Simulation summary

With LDA, we obtain for Mg₂Pb₃Se₄Te (Imm2, orthorhombic) a CBM effective mass of 0.66 m_e. Calculations on Pb₃SnHf₂O₉ (lead tin hafnium oxide) (P4/mmm, tetragonal) (at 1.5 GPa) with LDA (remark: doubtful) yield a CBM effective mass of 0.28 m_e. Calculations on SiC (P3m1, trigonal) with revTPSS yield a CBM effective mass of 0.33 m_e. Experiment gives SiC (alpha, wurtzite, P63mc) an electron mass of 0.6 m_e (300 K). With TASK, we obtain for BaPdS2 (Cmcm) (-2% biaxial strain in the (001) plane) a CBM effective mass of 0.71 m_e. Calculations on LiFeBr₂I₂ (C2, monoclinic) (-0.75% biaxial strain in the (001) plane) with vdW-DF2 yield a CBM effective mass of 6.53 m_e. Calculations on xenotime-type ScPO₄ (+2.4% uniaxial strain along [100], other dimensions held) with PBEsol (remark: doubtful) yield a CBM effective mass of 4.13 m_e. With r2SCAN+D3(BJ), we obtain for ZrPtS₄ (zirconium platinum sulfide) (P2/m, monoclinic) (+1% uniaxial strain along [001], other dimensions held) a CBM effective mass of 0.45 m_e. Calculations on C₁₄H₁₄N₄O₆ (P1̄, triclinic) with HSE06+D3(BJ) (remark: doubtful: the cell isn't fully relaxed) yield a CBM effective mass of 4.47 m_e. With r2SCAN+rVV10, we obtain for ordered KTa₀.₇₅Nb₀.₂₅O₃ (Im3̄m, cubic) a CBM effective mass of 0.42 m_e. Calculations on C₄H₁₂F₄O₂S₂Pb₂ (P1̄, triclinic) (at 4.5 GPa) with LDA (remark: doubtful) yield a CBM effective mass of 1.64 m_e. Calculations on Si₂CO₆ (C222, orthorhombic) with r2SCAN yield a CBM effective mass of 0.54 m_e. With mBJ, we obtain for SrHOCl (P6₃mc, hexagonal) (+2.25% biaxial strain in the (11-20) plane, other dimensions held) a CBM effective mass of 0.52 m_e. Calculations on Ba₄Al₆O₁₂Te (I4̄3m, cubic) (on the lattice of Sr4Al6O12Te) with rMS-RPBEl yield a CBM effective mass of 0.40 m_e. Calculations on IBrCl₂ (P1̄, triclinic) with vdW-DF-C09 yield a CBM effective mass of 0.45 m_e. With r2SCAN, we obtain for Sn₃CdS₂Se₂ (R3̄m, rhombohedral) (remark: doubtful: the gap is so narrow that the bands may be inverted) a CBM effective mass of 0.25 m_e. With PBEsol, we obtain for ordered Sn₀.₅Ge₀.₅Si₂N₄ (I4̄, tetragonal) a CBM effective mass of 0.43 m_e. Calculations on Sr₂Y₂O₅ (strontium yttrium oxide) (P4/mmm, tetragonal) with HSE06 yield a CBM effective mass of 0.38 m_e. With TASK, we obtain for CTe2 (P42/mnm) (at 1.5 GPa) a CBM effective mass of 0.56 m_e. With MS2, we obtain for Sr₃WO₆ (strontium tungsten oxide) (C2/m, monoclinic) a CBM effective mass of 0.95 m_e. Calculations on C₁₃H₁₁Br₂N₂Sb (Cm, monoclinic) with HSE06 yield a CBM effective mass of 3.16 m_e. With r2SCAN, we obtain for MgMnO₂ (magnesium manganese oxide) (P2₁/m, monoclinic) (+1.5% shear strain between [100] and [010]) a CBM effective mass of 0.36 m_e. With MS-PBEl, we obtain for SbInO₃ (Pnma, orthorhombic) a CBM effective mass of 0.69 m_e. Calculations on Sr2Ti2SnO8 (C2/m) with r2SCAN+rVV10 (remark: doubtful) yield a CBM effective mass of 2.44 m_e. Calculations on C3I3N3 (R-3c) (at 1.5 GPa) with rVV10 yield a CBM effective mass of 0.95 m_e. With rev-vdW-DF2, we obtain for Cd3Hg5O8 (P1) (at 4 GPa) a CBM effective mass of 2.61 m_e. With r2SCAN+D3(BJ), we obtain for C7H6FN3O4S2 (P1) (-1.2% biaxial strain in the (001) plane) (remark: doubtful: the cell isn't fully relaxed) a CBM effective mass of 5.21 m_e. With r2SCAN+D3(BJ), we obtain for CaS2C2O6F6 (R-3) a CBM effective mass of 0.93 m_e. Calculations on BeHg3S4 (P-43m) (-1.2% biaxial strain in the (001) plane) with vdW-DF3-opt1 (remark: doubtful: the gap is so narrow that the bands may be inverted) yield a CBM effective mass of 0.07 m_e. Calculations on LiZnCdGaSe₄ (I4̄, tetragonal) (+2.25% biaxial strain in the (110) plane, other dimensions held) with PBEsol yield a CBM effective mass of 0.13 m_e. Calculations on Li₅SbO₅ (C2/m, monoclinic) with HSE06 yield a CBM effective mass of 0.53 m_e. Calculations on C₄H₅N₃O₂ (P1, triclinic) (at 2 GPa) with MN12-SX (remark: doubtful) yield a CBM effective mass of 1.84 m_e. Calculations on Na₂SnBrI₃ (I4mm, tetragonal) with GLLB-SC yield a CBM effective mass of 0.19 m_e.